First-principles data

Compound  Space group  System  Functional  Remark  Result  measured
tetragonal BeHgPbSe₄  I4̄  -  DFT-r2SCAN  -  density 6.413 g/cm³; mean distance to the nearest neighbour 2.369 Å; lattice constant a 5.945 Å; lattice constant c 10.73 Å; mean distance from the Pb site to its 4 nearest neighbours 2.665 Å  -
HfTiTl4Al6  Fmm2  -  rMS-RPBEl  -  density of states within about 0.4 eV of the Fermi level 0.465 states/eV per atom  -
Nb3Cr2Mo3  Immm  -  DFT-r2SCAN  -  density 9.003 g/cm³; mean distance to the nearest neighbour 2.612 Å; lattice constant a 3.150 Å; lattice constant b 4.455 Å; lattice constant c 17.63 Å; mean distance from the Cr site to its 14 nearest neighbours 2.837 Å  -
orthorhombic molybdenum(VI) sulfide (MoS₃)  Pnma  +1.2% biaxial strain in the (001) plane  non-SCC DFTB+LJ (tight binding)  -  calculated smallest direct gap 4.106 eV  -
rhombohedral Cd₂Mg₅S₄Se₃  R3m  -  DFT-HSE06  doubtful: it includes the strain energy of another functional's geometry  energy of formation -1.3 eV per atom  -
zinc-blende GaN  F-43m  -1.6% uniaxial strain along [110]  GW (G0W0 from PBEsol)  -  calculated band gap 2.9 eV  unstrained GaN (zincblende, F-43m): band gap = 3.3 eV (0 K, direct)
CdI3  C2  +2.4% biaxial strain in the (100) plane  DD-r2SCANH  -  calculated band gap 3.6 eV  -
tetragonal HgZn₄S₃Se₂  I4̄m2  -  DFT-HSE06  -  calculated band gap 1.9 eV  -
monoclinic C₁₀H₉BrClNO₂  P2₁  at 8 GPa  r2SCAN+rVV10+SOC  doubtful: the cell isn't fully relaxed  hole mass (harmonic mean over directions) 2.465 m_e  -
tetragonal Mo₁₀B₄AsP  I422  -1% uniaxial strain along [100]  DFT-PBEsol  -  density of states within about 0.4 eV of the Fermi level 0.655 states/eV per atom; energy relative to the unstrained cell 1.304 meV/atom; uniaxial stress, positive in tension -3.369 GPa  -
tetragonal Rh₄Ir₂In₂BC  I4/mmm  -  PET-OMat-S (machine-learned potential)  -  shear modulus (Hill average) 86.62 GPa; Young's modulus (Hill average) 228.6 GPa; elastic constant C11 293.5 GPa; elastic constant C12 180.0 GPa; elastic constant C13 137.5 GPa; elastic constant C33 408.8 GPa  -
monoclinic TaTi₂S₂Se₄  Cm  -  vdW-DF-cx  -  density of states within about 0.2 eV of the Fermi level 0.457 states/eV per atom  -
orthorhombic AlRhCu₂Ni₂  Imm2  -  PET-OMat-S (machine-learned potential)  -  volume 12 Å³ per atom  -
trigonal RhAgNiAl₅  P3m1  at 2 GPa  mBEEF  -  calculated band gap 0.0 eV  -
Zr6C2O  P42/mnm  -  DFT-PBEsol  -  lowest optical phonon at the zone centre (negative if imaginary) 55.87 cm⁻¹  -
4H-germanium  P6₃/mmc  +1.5% shear strain between [11-20] and [1-100]  AM05  -  extinction coefficient at 589 nm 1.852; refractive index at 193 nm 0.831; extinction coefficient at 193 nm 2.597  unstrained Ge (diamond, Fd-3m): refractive index = 4 (300 K)